{"formula": "OsRu3B8", "sg": "Amm2", "xc": "rev-vdW-DF2", "remark": "doubtful: it includes the strain energy of another functional's geometry", "heat of formation [eV per atom]": -0.24}
{"formula": "WTe₂ (tungsten ditelluride)", "sg": "Pa3̄, No. 205", "xc": "r2SCAN meta-GGA", "remark": "doubtful: it includes the strain energy of another functional's geometry", "heat of formation [eV per atom]": 0.44, "experimental value": "WTe2 (Pmn21): formation enthalpy = -38 kJ/mol (single crystal, 298.15 K, fluorine combustion calorimetry)"}
{"formula": "Pb₂TiTaO₆", "sg": "P4/mmm, No. 123", "xc": "WC", "heat of formation [eV per atom]": -2.39}
{"formula": "HfZrO₄ (HZO)", "sg": "I4₁/a, No. 88", "xc": "DFT (PBE)", "remark": "doubtful: it includes the strain energy of another functional's geometry", "heat of formation [eV per atom]": -3.48}
{"formula": "KAgB₂H₈", "sg": "P3m1, No. 156", "xc": "DFT (PBEsol)", "heat of formation [eV per atom]": -0.11}
{"formula": "cubic perovskite YAlO3", "sg": "Pm-3m", "xc": "DFT (PBE)", "heat of formation [eV per atom]": -3.20, "experimental value": "YAlO3 (perovskite, Pnma): formation enthalpy = -1813.4 kJ/mol, or -3.7589 eV/atom (298 K)"}
{"formula": "Sr₆CN₂Te", "sg": "P4/mmm, No. 123", "xc": "vdW-DF-C09", "remark": "doubtful: it includes the strain energy of another functional's geometry", "heat of formation [eV per atom]": -0.69}
{"formula": "HfZr₅N₆", "sg": "P6̄m2, No. 187", "xc": "rSCAN", "remark": "doubtful: it includes the strain energy of another functional's geometry", "heat of formation [eV per atom]": -1.96}
{"formula": "Zr₃C₂", "sg": "P6₃/mmc, No. 194", "xc": "DFT (PBEsol)", "heat of formation [eV per atom]": -0.79}
{"formula": "Pb₂TiSnO₆", "sg": "P4mm, No. 99", "xc": "revTPSS", "remark": "doubtful: it includes the strain energy of another functional's geometry", "heat of formation [eV per atom]": -1.93}
{"formula": "SnReS₂Se₂", "sg": "P3m1, No. 156", "xc": "DFT-LDA", "remark": "doubtful: it includes the strain energy of another functional's geometry", "heat of formation [eV per atom]": -0.15}
{"formula": "CsInNb₂O₇", "sg": "P4/mmm, No. 123", "xc": "SCAN", "remark": "doubtful: it includes the strain energy of another functional's geometry", "heat of formation [eV per atom]": -2.40}